Computed values

Within LDA, rubidium cadmium fluoride (Pm-3m, no. 221) is found to have a calculated bandgap of 2.82 eV.
B2SbP (P-4m2) was studied in B3LYP, where its calculated bandgap equals 1.93 eV.